Calculated properties

Crystal, Symmetry, System, Functional, Remark, Result
β-gallium oxide, "C2/m, No. 12", "interstitial lithium paired with a lithium-on-gallium substitution (Li_i–Li_Ga), charge 0, spin 1/2, on the Ga site with 4 O at a mean 1.84 Å, about C1 symmetry, nucleus: Li with 4 O at 1.79 to 2.10 Å, 1 Li at 2.24 Å and 1 Ga at 2.54 Å, part of the defect, 1.9 Å from the atom with the most spin", DD-PBE0 on HSE06 geometries, "a lower, rearranged state exists", isotropic hyperfine constant a(⁷Li) -1.16 MHz; anisotropic ⁷Li hyperfine constant b (A∥ = a + 2b) 3.31 MHz; e²qQ/h for ⁷Li -0.28 MHz; spin-up minus spin-down electron count in the atom's Voronoi cell 0.001 electrons
cubic hafnium carbide, "Fm-3m, No. 225", "vacancy-assisted lithium migration, substituting for Hf, as a complex with a vacant Hf site", optB86b-vdW on r²SCAN geometries, not checked against measurements, "vacancy–solute binding energy, positive for attraction 2.48 eV"
"Ge(111), with one H on each top Ge atom", -, "etch step (*Ge)GeCl3 + Cl(g) → *Ge• + GeCl4(g) (Cl• breaking the last Ge-Ge back bond; once the site has reacted with 2 HCl), 1.25 nm² cell", r²SCAN+rVV10, this method missed its lab check on barriers; a barrierless path may exist; semilocal DFT tends to lower or remove radicals' barriers; without the halogen atom's spin-orbit coupling, E_TS relative to the separated reactants -0.13 eV
clean InAs(110) surface, -, "O atom (in OH; bonded to H, and to In of the surface) of the adsorbed product of the step H2O → OH* + H* (H2O dissociates at a bond to H), adsorbed at an areal density of 0.64/nm²", HSE06 ΔSCF on r²SCAN+rVV10 geometries, "its lab check passed, but had no case like this; the product may have lower forms", "O 1s BE (vs. E_vac of the adsorbate-free surface, one-point calibration to experiment) 534.37 eV"
ferroelectric lithium tantalate, "R3c, No. 161", manganese-on-tantalum substitution (MnTa), r²SCAN with HSE06 band edges, such peaks were too low in GaN; this method missed its lab check on levels, luminescence band maximum for radiative capture of a hole by the defect with charge -2 2.24 eV
cubic molybdenum, "Im-3m, No. 229", "interstitial-substitutional C-F pair, with F replacing Mo and displaced from the ideal lattice site,, 108-site cell, pair separation 2.51 Å, no common host neighbours, C with 5 and F with 5 Mo neighbours", r²SCAN, -, relaxation volume difference ΔΩ_rel (pair minus sum of isolated defects) -5.0 Å^3; largest shift in position of any host atom 0.28 Å; q_Bader(C) -1.29 e; closest C-Mo contact 2.09 Å; q_Bader(F) -0.79 e; closest F-Mo contact 2.12 Å
"aqueous cleavage of the Si-Ge bond of Si(OH)2-Ge on an edge of a ten-atom cage cut from silicon and capped with H, as on a (100) face, with Si elsewhere (a cluster model of SiGe) by F⁻", -, "plus 3 explicit H2O, etchant conc. 1 M, proceeding associatively", PBE0-D3(BJ)/SMD//B3LYP-D4, this method missed its lab check, "ΔG(separated reactants → reactant complex) at 25 °C 6.6 kJ mol⁻¹; ΔG_TS1 relative to the sum of the isolated reactants (Si–F bond making, T = 25 °C) 41.9 kJ mol⁻¹; free-energy difference at 25 °C (first intermediate, an adduct, minus separated reactants) 16.6 kJ mol⁻¹; ΔG‡(TS2) with respect to the separated reactants for Si–Ge bond scission at 25 °C 17.6 kJ mol⁻¹; Gibbs free energy change at 25 °C from the separated reactants to the second intermediate, with the bond broken and a new group bonded to the central atom -3.7 kJ mol⁻¹; free energy of the H-transfer transition state TS3 relative to the isolated reactants at 25 °C 13.2 kJ mol⁻¹"
exchange reaction ReCl5(g) + SiH(CH3)3(g) → ReHCl4(g) + SiCl(CH3)3(g), -, -, ωB97M-V//ωB97X-D3(BJ), not checked against measurements; strong spin-orbit coupling is left out, molar reaction enthalpy Δ_rH at T = 298 K -61.3 kJ mol⁻¹; reaction Gibbs energy Δ_rG at 100 °C and 1 bar -67.8 kJ mol⁻¹; reaction Gibbs energy Δ_rG at 200 °C and 1 bar -69.5 kJ mol⁻¹; reaction Gibbs energy Δ_rG at 300 °C and 1 bar -71.1 kJ mol⁻¹; reaction Gibbs energy Δ_rG at 400 °C and 1 bar -72.8 kJ mol⁻¹
cubic cobalt disilicide, "Fm-3m, No. 225", "isolated 1.24 nm thick (100) slab, 9 atomic layers thick, Si-terminated top and bottom, top side covered with 7.1 ordered O adatoms per nm²", RPBE on rescaled r²SCAN geometries, -, density of states at the Fermi energy per conductor atom 0.415 states/(eV atom)
breaking of the silicon-silicon bond in SiH(SiH3)2-SiH3 (a molecular model of silicon) by HF under aqueous conditions, -, "1 M etchant, +2 explicit H2O, direct reaction, no adduct formed", ωB97M-V/SMD//B3LYP-D4, this method missed its lab check, "effective activation Gibbs energy at 25 °C (maximum rise above the lowest preceding minimum, reactants included) 134.6 kJ mol⁻¹; log10 of the Eyring rate constant per bond (s⁻¹) at 25 °C and 1 M etchant -10.8; log k_2 (Eyring, per bond, k_2 in M⁻¹ s⁻¹, 25 °C, infinite dilution) -10.8"
trigonal Ni2Al3 intermetallic, "P-3m1, No. 164", "vacancy-assisted platinum migration, substituting for Ni, as a complex with a vacant Ni site", r²SCAN, not checked against measurements, "vacancy–solute binding energy, positive for attraction 0.12 eV"
amorphous Ga-Zn oxide (Ga:Zn = 5:1), -, "O atom (bonded to 2 Ga and 1 Zn; 3.25 Å from the defect) at interstitial H (charge -1; as a hydroxyl; nearest metals Ga at 2.3 Å, Ga at 2.5 Å, Ga at 2.6 Å, Zn at 2.7 Å and Ga at 2.9 Å)", LAK on r²SCAN geometries, "such values missed their lab check; a learned potential made the glass; metals trap two of the electrons; the sign means little, as η is near 1", ¹⁷O quadrupolar coupling constant C_Q 3.97 MHz
"hydroxylated monoclinic HfO2(001), with 7.6 bridging OH per nm²", -, "band of the antisymmetric Hf-O stretch of OH bonded to two Hf (mixed with the symmetric Hf-O stretch of OH bonded to two Hf; Hf-O stretch of OH bonded to two Hf; 2 modes per cell) at the reacting site after the step O-H* + O-HfCl3* → (O)2HfCl2* + HCl (earlier: HfCl4 binds at O-H and loses Cl as HCl; one surface proton had also moved), 1.1 nm² cell", rev-vdW-DF2, "such values missed their lab check in r2SCAN+rVV10; the product may have lower forms; less sure, as it couples to atoms that were held", intensity-weighted mean harmonic frequency 512 cm^-1
bare Al(111), -, "O atom (bonded to H and C, and to Al of the surface) of intact adsorbed HCOOH, coverage 0.91 per nm²", r²SCAN+rVV10, -, d(O–H) 0.97 Å; d(O–C) 1.56 Å; adsorbate–surface O–Al bond length 1.92 Å; Δz above the uppermost heavy atom of the adsorbate-free surface 2.0 Å
"interfacial N dangling bond backed by two Ga and one Al, with F added, in SiO2 on the polar faces of Al0.25Ga0.75N", -, "1.1 Å from the SiO2/N-face Al0.25Ga0.75N(000-1) interface (interface 2), on the Al0.25Ga0.75N side", HISS, "one site in one model; the site was built around H, so may be tight; a lower structure may be missing; the passivant doesn't stay bonded at the defect; the defect moves or rebonds away from this site; not checked against measurements", "energy gain on capture of a free F atom (positive if bound) without change of the charge state -1 1.82 eV; E_b vs. free F atom (E_F = E_c of Al0.25Ga0.75N, > 0 if bound) 3.63 eV"
4H-silicon carbide, -, "vanadium-on-silicon substitution paired with an arsenic-on-silicon substitution, 4H polytype, charge +1, spin 1/2, on the hexagonal site of Si and the quasi-cubic site of Si, about Cs symmetry, nucleus: Si with 4 C at 1.86 to 1.89 Å, 3.11 Å from the atom with the most spin, mean of 2 alike", HSE06, the isotropic part lacks core polarization, eigenvalue of A(²⁹Si) closest to zero -23.5 MHz; ²⁹Si hyperfine parameter A_2 (principal values ordered by magnitude) -24.0 MHz; largest-magnitude principal value of the ²⁹Si hyperfine tensor -28.9 MHz
wurtzite gallium nitride, -, "interstitial fluorine paired with a boron-on-gallium substitution (F_i–B_Ga), charge 0, spin 1/2, about Cs symmetry, nucleus: Ga with 4 N at 1.90 to 1.96 Å, 4.41 Å from the atom with the most spin, mean of 2 alike", HSE06, -, ⁶⁹Ga nuclear quadrupole coupling eQV_zz/h 7.07 MHz; quadrupolar asymmetry parameter η_Q 0.61; spin-up minus spin-down electron count in the atom's Voronoi cell 0.005 electrons; spin-up minus spin-down s occupation in the atom's PAW sphere 0.001 electrons; p-projected spin magnetization within the atom's PAW sphere 0.005 electrons; N_d↑ − N_d↓ in the atom's PAW sphere 0.001 electrons
cubic ruthenium aluminide, "Pm-3m, No. 221", W_Ru at the unstable stacking fault (USF) of the [001](110) slip system, PBEsol on r²SCAN geometries, "not checked against measurements; the straight path's top, though a path that relaxes sideways is lower", "segregation energy at the site closest to the fault plane (negative = bound) -0.185 eV; segregation energy on the site near the fault that is lowest in r2SCAN but not in this method, negative if bound -0.087 eV"
W2C, P-31m, Mn migration by the interstitial mechanism, PBEsol on r²SCAN geometries, -, m_Mn at the TS 0.57 Bohr magnetons
bare W(110), -, "Cl atom (bonded to Si, and to W of the surface; one of 3 alike) of intact adsorbed SiCl4, coverage 0.88 per nm²", r²SCAN+rVV10, "at best metastable, as a reacted form is lower", d(Cl–Si) 2.05 Å; adsorbate–surface Cl–W bond length 2.78 Å; Δz above the uppermost heavy atom of the adsorbate-free surface 2.8 Å
amorphous InZnO_x (In/Zn = 5/1), -, "O atom (bonded to 4 In at 2.12 to 2.39 Å), pristine, quenched model 6", r²SCAN, such values missed their lab check; a learned potential made the glass, ¹⁷O quadrupolar coupling constant C_Q 2.08 MHz; η_Q 0.53
protonolysis reaction Ti(CH3)Cl3 + CH3CH(CH3)OH → Ti(CH3CH(CH3)O)(CH3)Cl2 + HCl in the gas phase, -, -, transition-state theory with Eckart tunneling on PBE0-D3(BJ)//ωB97X-D3(BJ), the same calculation in ωB97M-V missed its lab check on rates, "log10 rate constant (cm3 molecule-1 s-1, 100 °C, high-P limit) -16.2; log10 rate constant (cm3 molecule-1 s-1, 200 °C, high-P limit) -16.1; log10 rate constant (cm3 molecule-1 s-1, 300 °C, high-P limit) -16.0; log10 rate constant (cm3 molecule-1 s-1, 400 °C, high-P limit) -15.9"
orthorhombic (Pca2_1) ZrO2(001) ferroelectric capacitor with W(110) electrodes at zero bias, -, "t = 10 cation planes, bcc W electrode adopting the film lattice, abrupt interfaces, monodomain, P counted from cubic fluorite, cation planes counted from the interface P points away from", r²SCAN+rVV10, not checked against measurements, local density of states at the Fermi energy in cation plane 1 0.088 per eV per cation; local density of states at the Fermi energy in cation plane 2 0.0054 per eV per cation; local density of states at the Fermi energy in cation plane 3 0.00025 per eV per cation; local density of states at the Fermi energy in cation plane 4 1.7e-05 per eV per cation; local density of states at the Fermi energy in cation plane 5 1.4e-06 per eV per cation; local density of states at the Fermi energy in cation plane 6 3.2e-06 per eV per cation
reaction in water of the HF2⁻ anion with the silicon nitride model compound SiF3-N(SiH3)2 to break the Si–N bond, -, "plus 4 explicit H2O, etchant conc. 1 M, proceeding associatively", r²SCAN-D4/SMD//B3LYP-D4, this method missed its lab check, "ΔG(separated reactants → reactant complex) at 25 °C 23.0 kJ mol⁻¹; ΔG_TS1 relative to the sum of the isolated reactants (Si–F bond making, T = 25 °C) 25.4 kJ mol⁻¹; free-energy difference at 25 °C (first intermediate, an adduct, minus separated reactants) -28.9 kJ mol⁻¹; Gibbs energy change from the separated reactants to transition state 2 (formation of the Si–F bond accompanied by hydrogen transfer) at 25 °C -1.1 kJ mol⁻¹; second-intermediate free energy referenced to the free reactants (adduct, 25 °C) -26.6 kJ mol⁻¹; free energy at 25 °C of the third activated complex (2 hydrogen transfers) with the separated reactants taken as zero -18.9 kJ mol⁻¹"
"PbF2 (β polymorph), (111) surface", -, "reaction Pb* + 2 F* + 2 C2H6(g) → Pb vacancy + Pb(C2H5)2(g) + 2 HF(g) at a top Pb atom (originally bonded to 7 F), periodic surface cell, 1.35 nm² in area", RPBE//r²SCAN+rVV10, r2SCAN+rVV10 missed its lab check on which materials etch; may include a rearrangement of the surface; the vacancy's form may be peculiar to r2SCAN+rVV10, overall ΔE per removed atom 6.23 eV
single interstitial Ta atom in a-Si2N2O, -, "q = +3, E_F = E_g/2 above the VBM, average of the lowest-energy sites of all cells", r²SCAN, not checked against measurements; a learned potential made the glass; the guest binds to a flaw of the glass in some cells, incorporation energy with respect to bulk Ta 4.77 eV; formation energy with μ_Ta set to the energy of an isolated Ta atom -3.14 eV
ordered Ga0.875Al0.125As, No. 216, "bismuth-for-aluminum substitution, ordered phase of the alloy", HSE06, a further charge may be stable, highest stable defect charge state 2 e; q_min (lowest stable charge state) 0.00 e
O vacancy near the interface of SiO2 on Si-strained Si0.5Ge0.5(001), -, "0.9 Å into the Si0.5Ge0.5 from interface 1, total charge 0, reaction: Si-Si + HF → Si-F + H-Si", HSE06, one path at one site in one model; the reactants have a lower arrangement; not checked against measurements, forward energy barrier 0.78 eV; ΔE = E_final − E_initial -1.62 eV
amorphous GaZnO_x (Ga/Zn = 1/5), -, "O atom (of a hydroxyl; neighbours Zn at 2.07 Å (which has 5 O), Zn at 2.07 Å (5 O), Zn at 2.11 Å (4 O); H at 0.969 Å; 0.97 Å from the defect) at interstitial H (charge -1; as a hydroxyl; nearest metals Zn at 2.4 Å, Zn at 2.5 Å, Zn at 2.6 Å, Zn at 2.6 Å and Zn at 2.8 Å)", r²SCAN, "not checked against measurements; a learned potential made the glass; it may ionize in a larger cell; metals trap two of the electrons, and in HSE06 such forms are almost never as stable as charge +1; includes a lasting rearrangement of the glass; without the cell's charged background, about 0.2 eV higher per unit of positive charge; with the core hole its sign may differ", "O 1s binding energy shift in the initial-state approximation, relative to the O mean in the pristine film 0.47 eV; initial-state oxygen 1s core-electron binding energy minus that of the same atom without the defect 0.92 eV"
4-atom Mn cluster on the clean buckled-dimer Si(100)-p(2×2) surface, -, "best structure from the search, no reaction with the substrate", rev-vdW-DF2, the same calculation in r2SCAN+rVV10 missed its lab check; an atom lies within the surface; may include a change of the surface itself; the intact adatom is only metastable; its magnetic state differs between methods; the flat form isn't level, energy cost of splitting off one atom as an isolated adatom 0.67 eV
substitutional tantalum on the tungsten sublattice of a suspended 2H-WS2 monolayer at 2% compressive biaxial strain, -, -, HSE06, -, q at E_F = E_VBM + E_g/2 -1 e; most positive thermodynamically stable charge 0.00 e; q_min (stable charge states) -1 e
bond scission in Al(CH3)2Cl* to give Al(CH3)Cl* and CH3* on Al-terminated Al3Ta(110) with a pre-existing F adlayer of 15.1 atoms per nm², -, slab area 1.4 × 10⁻¹⁴ cm² per cell, harmonic transition-state theory on r²SCAN+rVV10//rev-vdW-DF2, "the same calculation in rev-vdW-DF2 missed its lab check on clean surfaces' barriers; the layer has a lower arrangement that the search missed; the saddle has no imaginary mode on a rigid slab; the surface itself rearranges; counts from the reactant's rearranged layer; the search may have missed a lower arrangement of the layer; may include a further rebuilding of the surface; any barrier to entering the layer is left out; may be too fast, as any rise to the separated fragments isn't counted", "log10 of the probability of reaction per impinging gas molecule at 300 °C, provided the layer does not block it -6.3"